Calculated properties

Within r²SCAN+SOC, Sr₂NiRh (No. 38) is found to have a local orbital moment on Rh for spin quantisation along the a axis of 0.027 μB and a μ_orb of Rh (spins ∥ b) of 0.021 μB.
CaLaC (No. 12) was studied in DFT-r2SCAN, where its unsigned quadrupole coupling constant (QCC) of La equals 60.3 MHz, its highest pure quadrupole resonance frequency of lanthanum equals 12.8 MHz, its EFG tensor eigenvalue Vzz for C equals -4.34 ×10²¹ V/m² and its electric field gradient asymmetry η at the carbon nucleus equals 0.00.
Within r²SCAN with HSE06 band edges, Cl on O's site in spinel ZnGa2O4 (Fd-3m) (in the growth that favours it most) (remark: further charges may be stable) is found to have an energy of defect formation with the Fermi level at the gap centre of 0.64 eV.
Hᵢ in SrZn₂As₂ (No. 164) was studied in DFT-HSE06, where its ε(1+/1-) − Ev equals 0.45 eV and its Ec − ε(1+/1-) equals 0.70 eV.
Ca₃NiAu (No. 12) was studied in DFT-r2SCAN, where its unsigned quadrupole coupling constant (QCC) of Au equals 181 MHz and its highest pure quadrupole resonance frequency of gold equals 93.2 MHz.
YPaV₂O₈ (No. 119) was studied in r²SCAN+SOC, where its magnetic anisotropy energy density equals -0.073 MJ/m³ and its E_MAE equals -0.074 meV per magnetic atom.
MnRh6Ir (P4/mmm) was studied in DFT-r2SCAN, where its EFG tensor eigenvalue Vzz for Ir equals 5.34 ×10²¹ V/m² and its electric field gradient asymmetry η at the iridium nucleus equals 0.28.
Within DFT-r2SCAN, alpha-cupric pyrophosphate (No. 15) (at 300 kelvin) is found to have an a-axis lattice thermal conductivity of a single 100 nm grain of 2.0 W/(m K), a phonon thermal conductivity in the b direction inside one 100 nm grain of 3.7 W/(m K) and a κL along c in a single 100 nm grain of 2.7 W/(m K).
Sr₂Au₆AlSi (No. 166) was studied in DFT-r2SCAN, where its EFG tensor eigenvalue Vzz for Au equals -20.7 ×10²¹ V/m² and its electric field gradient asymmetry η at the gold nucleus equals 0.41.
Within DFT-r2SCAN, the 197Au Mössbauer spectrum of La2Rh3Au (R-3m) is found to have a quadrupole splitting (QS) at the Au site of -3.41 mm/s, an EFG tensor eigenvalue Vzz for Au of -32.1 ×10²¹ V/m² and an electric field gradient asymmetry η at the gold nucleus of 0.00.
NH4VO(PO4)·H2O (P21) was studied in r²SCAN+U+rVV10, where its N root mean square displacement (1D RMSD) at 0 K equals 0.073 Å, its H root mean square displacement (1D RMSD) at 0 K equals 0.145 Å, its V root mean square displacement (1D RMSD) at 0 K equals 0.043 Å, its P root mean square displacement (1D RMSD) at 0 K equals 0.044 Å and its O root mean square displacement (1D RMSD) at 0 K equals 0.064 Å.
Li2AgRuCl8 (P2/m) was studied in r²SCAN shifted to the HSE06 gap, where its absorption coefficient at 589 nm from direct transitions equals 21 per μm.
Within r²SCAN+rVV10, the 2D heterostructure arsenene/SnSb₂Te₄ is found to have an interface dipole barrier of 0.048 eV.
CsCoFe₂Cl₈ (No. 2) was studied in DFT-HSE06, where its calculated band gap equals 0.47 eV.
Within r²SCAN+rVV10, gold-197 Mössbauer spectra of Ba₂AuBi₂ (No. 12) is found to have a quadrupole splitting (QS) at the Au site of 3.68 mm/s, an EFG tensor eigenvalue Vzz for Au of 33.8 ×10²¹ V/m² and an electric field gradient asymmetry η at the gold nucleus of 0.40.
Within a dielectric-dependent hybrid+SOC, the junction between YSc₀.₅Lu₀.₅O₃ and LaScO₃ grown on KNbO₃(001) (remark: the hole barrier from the first layer into the second missed its lab check) is found to have a valence-band edge of the first layer above that of the second layer of 0.058 eV.
FeAl(BO₃)₂ (No. 148) was studied in r²SCAN+SOC, where its m_orb(Fe) for M ∥ [0 1 0.01] equals 0.016 μB and its m_orb(Fe) for M ∥ [1 0.49 0.13] equals 0.015 μB.
Within r²SCAN with HSE06's shift, a-Ge₀.₁₉Sb₀.₅Se₀.₃₁ (remark: a learned potential made the glass; this method failed a lab check: Tauc gap, between like materials) is found to have a calculated Tauc optical gap of 0.323 eV.
Within r²SCAN+rVV10, Cs₃AcNp₂Te₆ (No. 12) is found to have an E_hull of 6 meV atom⁻¹.
Ca₅NbN₄F₂ (No. 38) was studied in DFT-r2SCAN, where its E_hull equals 83 meV atom⁻¹ and its cohesive energy equals 5.06 eV per atom.
HgIn4Te3 (Pmn21) was studied in r²SCAN+rVV10, where its EFG tensor eigenvalue Vzz for Hg equals 5.67 ×10²¹ V/m², its electric field gradient asymmetry η at the mercury nucleus equals 0.11, its unsigned quadrupole coupling constant (QCC) of Hg equals 53.1 MHz and its highest pure quadrupole resonance frequency of mercury equals 26.6 MHz.
Within r²SCAN+rVV10, C2H8Cl2MnN4O2 (Iba2) is found to have a root-mean-square displacement of hydrogen atoms along a at 298 K of 0.200 Å, a square root of the b-axis mean-square displacement of H at 298 K of 0.189 Å, a u_rms,∥c(H, 298 K) of 0.267 Å, a root-mean-square displacement of chlorine atoms along a at 298 K of 0.137 Å, a square root of the b-axis mean-square displacement of Cl at 298 K of 0.144 Å and a u_rms,∥c(Cl, 298 K) of 0.140 Å.
N-type carriers in Bi₂Ge₃Te₆ (No. 166) was studied in r²SCAN+SOC (remark: The undoped crystal's own electrons and holes change the coefficient by 10 μV/K or more up to 10¹⁹ per cm³ at 300 K, up to 10¹⁹ at 600 K and up to 10²⁰ at 900 K, and the second set's often at heavier doping and lower temperature too. Those values, of which some even have their sign reversed, hang on the gap, and on giving electrons and holes the same relaxation time. r2SCAN usually makes a gap too narrow. HSE06 gives these bands a gap of 0.19 eV), where its (PF/τ)_max (300 K) equals 22 ×10¹⁰ W/(m K² s), its (PF/τ)_max (600 K) equals 52 ×10¹⁰ W/(m K² s) and its (PF/τ)_max (900 K) equals 67 ×10¹⁰ W/(m K² s).
Within a dielectric-dependent hybrid+SOC, the junction between KTa₀.₂₅Nb₀.₇₅O₃ and YLuO₃ grown on PrScO₃(001) (remark: the hole barrier from the first layer into the second missed its lab check) is found to have a valence-band edge of the first layer above that of the second layer of -0.026 eV.